{"compound": "β-platinum dioxide", "space_group": "No. 58", "system": "temperature: 300, mass of: O, mass: 32.0", "method": "Boltzmann equation in r²SCAN, with O's mass set to 32", "average lattice thermal conductivity at 300 K (BTE, r2SCAN) with the atomic mass of one element changed [W m⁻¹ K⁻¹]": 67.77, "phonon thermal conductivity κph in the highest-κ direction at 300 K, from the Boltzmann equation with r2SCAN and a modified mass for one element [W m⁻¹ K⁻¹]": 98.51, "lowest directional κL at 300 K (r2SCAN, phonon BTE, mass of one element altered) [W m⁻¹ K⁻¹]": 51.33, "κL,max/κL,min at 300 K (r²SCAN, BTE, mass of one element modified)": 1.92, "mean phonon thermal conductivity of the isotopically pure crystal at 300 K from the Boltzmann transport equation in r2SCAN, with the mass of one element altered [W m⁻¹ K⁻¹]": 68.67, "r²SCAN BTE mode-averaged phonon linewidth normalized by frequency at 300 K with mass substitution on one element [%]": 0.3}
{"compound": "FrUTaO₆", "space_group": "No. 4", "system": "temperature: 300, mass of: Fr, mass: 220.0", "method": "Boltzmann equation in r²SCAN, with Fr's mass set to 220", "average lattice thermal conductivity at 300 K (BTE, r2SCAN) with the atomic mass of one element changed [W m⁻¹ K⁻¹]": 1.43, "phonon thermal conductivity κph in the highest-κ direction at 300 K, from the Boltzmann equation with r2SCAN and a modified mass for one element [W m⁻¹ K⁻¹]": 1.47, "lowest directional κL at 300 K (r2SCAN, phonon BTE, mass of one element altered) [W m⁻¹ K⁻¹]": 1.37, "κL,max/κL,min at 300 K (r²SCAN, BTE, mass of one element modified)": 1.07, "mean phonon thermal conductivity of the isotopically pure crystal at 300 K from the Boltzmann transport equation in r2SCAN, with the mass of one element altered [W m⁻¹ K⁻¹]": 1.43, "r²SCAN BTE mode-averaged phonon linewidth normalized by frequency at 300 K with mass substitution on one element [%]": 4.1}
{"compound": "BeH2", "space_group": "I-42d", "system": "temperature: 300, mass of: H, mass: 4.0", "method": "Boltzmann equation in r²SCAN, with H's mass set to 4", "average lattice thermal conductivity at 300 K (BTE, r2SCAN) with the atomic mass of one element changed [W m⁻¹ K⁻¹]": 8.83, "phonon thermal conductivity κph in the highest-κ direction at 300 K, from the Boltzmann equation with r2SCAN and a modified mass for one element [W m⁻¹ K⁻¹]": 9.52, "lowest directional κL at 300 K (r2SCAN, phonon BTE, mass of one element altered) [W m⁻¹ K⁻¹]": 7.46, "κL,max/κL,min at 300 K (r²SCAN, BTE, mass of one element modified)": 1.28, "mean phonon thermal conductivity of the isotopically pure crystal at 300 K from the Boltzmann transport equation in r2SCAN, with the mass of one element altered [W m⁻¹ K⁻¹]": 8.84, "r²SCAN BTE mode-averaged phonon linewidth normalized by frequency at 300 K with mass substitution on one element [%]": 3.4}
{"compound": "Na2Be2AsP", "space_group": "Pmmn", "system": "temperature: 300, mass of: As, mass: 31.0", "method": "Boltzmann equation in r²SCAN, with As's mass set to 31", "average lattice thermal conductivity at 300 K (BTE, r2SCAN) with the atomic mass of one element changed [W m⁻¹ K⁻¹]": 12.64, "phonon thermal conductivity κph in the highest-κ direction at 300 K, from the Boltzmann equation with r2SCAN and a modified mass for one element [W m⁻¹ K⁻¹]": 17.18, "lowest directional κL at 300 K (r2SCAN, phonon BTE, mass of one element altered) [W m⁻¹ K⁻¹]": 4.58, "κL,max/κL,min at 300 K (r²SCAN, BTE, mass of one element modified)": 3.75, "mean phonon thermal conductivity of the isotopically pure crystal at 300 K from the Boltzmann transport equation in r2SCAN, with the mass of one element altered [W m⁻¹ K⁻¹]": 12.64, "r²SCAN BTE mode-averaged phonon linewidth normalized by frequency at 300 K with mass substitution on one element [%]": 1.0}